{"compound": "gaseous Ti(SH)⁺", "system": "triplet, cation of: (sulfanyl)titanium", "method": "PBE0-D3(BJ)//ωB97X-D3(BJ)", "remark": "the singlet is spin-contaminated, so the true gap is probably about twice this", "electronic energy of the singlet relative to the triplet [eV]": 0.46}
{"compound": "gaseous WOI⁺", "system": "triplet, cation of: iodooxotungsten", "method": "ωB97M-V//ωB97X-D3(BJ)", "remark": "the singlet is spin-contaminated, so the true gap is probably about twice this", "electronic energy of the singlet relative to the triplet [eV]": 0.29}
{"compound": "gaseous MoClBr4⁻", "system": "triplet, anion of: tetrabromochloromolybdenum", "method": "r2SCAN-D4//ωB97X-D3(BJ)", "remark": "the singlet is spin-contaminated, so the true gap is probably about twice this", "electronic energy of the singlet relative to the triplet [eV]": 0.38}
{"compound": "gaseous TiCl2(NEtMe)⁻", "system": "triplet, anion of: dichloro(ethylmethylamido)titanium", "method": "B2GP-PLYP-D3(BJ)//ωB97X-D3(BJ)", "remark": "the singlet is spin-contaminated, so the true gap may differ much", "electronic energy of the singlet relative to the triplet [eV]": 0.29}
{"compound": "gaseous WF(NH2)", "system": "name: amidofluorotungsten", "method": "PBE0-D3(BJ)//ωB97X-D3(BJ)", "remark": "the singlet is spin-contaminated, so the true gap is probably about twice this; a ground state's spin is unsure", "electronic energy of the singlet relative to the triplet [eV]": 0.25}
{"compound": "gaseous SeOBr⁻", "system": "triplet, anion of: bromooxoselenium", "method": "PBE0-D3(BJ)//ωB97X-D3(BJ)", "remark": "a ground state's spin is unsure", "electronic energy of the singlet relative to the triplet [eV]": 0.12}
{"compound": "gaseous Mo(NtBu)Cl⁻", "system": "triplet, anion of: (tert-butylimido)chloromolybdenum", "method": "PBE0-D3(BJ)//ωB97X-D3(BJ)", "remark": "the singlet is spin-contaminated, so the true gap is probably about twice this", "electronic energy of the singlet relative to the triplet [eV]": 0.29}
{"compound": "gaseous MoCl4(NCMe)", "system": "name: (acetonitrile)tetrachloromolybdenum", "method": "r2SCAN-D4//ωB97X-D3(BJ)", "remark": "the singlet is spin-contaminated, so the true gap is probably about twice this", "electronic energy of the singlet relative to the triplet [eV]": 0.37}
{"compound": "gaseous VO(OH)2⁻", "system": "triplet, anion of: dihydroxooxovanadium", "method": "ωB97M-V//ωB97X-D3(BJ)", "remark": "the singlet is spin-contaminated, so the true gap may differ much", "electronic energy of the singlet relative to the triplet [eV]": 0.15}
{"compound": "gaseous Fe(C2H4)(CO)3", "system": "name: tricarbonyl(ethylene)iron", "method": "ωB97M-V//ωB97X-D3(BJ)", "remark": "a ground state's spin is unsure", "electronic energy of the singlet relative to the triplet [eV]": 0.13}
{"compound": "gaseous ZrEt⁺", "system": "triplet, rearranged, cation of: ethylzirconium", "method": "B2GP-PLYP-D3(BJ)//ωB97X-D3(BJ)", "remark": "the singlet is spin-contaminated, so the true gap is probably about twice this", "electronic energy of the singlet relative to the triplet [eV]": 0.22}
{"compound": "gaseous NO⁻", "system": "triplet, anion of: nitric oxide", "method": "PBE0-D3(BJ)//ωB97X-D3(BJ)", "remark": "the singlet is spin-contaminated, so the true gap is probably about twice this", "electronic energy of the singlet relative to the triplet [eV]": 0.35}